Calculated properties

Task: estimate the r²SCAN result for Li$_2$Ta$_2$O$_3$F$_6$ (P3$_1$21).
Answer: average electron effective mass 2.40 m_0